With ωB97M-V//ωB97X-D3(BJ), we obtain for the gas-phase dissociation Ir(NMe2)3⁺ → Ir(NMe2)2 + NMe2⁺ (rearranged) (remark: not checked against measurements) an E$_{diss}$ at 0 K of 1.93 eV.